| compound | system | theory | remark | E$_{seg}$,min (from a bulk Rh substitutional site, negative if bound) [eV] |
|---|---|---|---|---|
| titanium at the Σ5 (310)[001] symmetric tilt grain boundary in fcc rhodium | solute coverage of one atom per 0.91 nm² | RPBE | the same calculation in r2SCAN missed its lab check | -0.16 |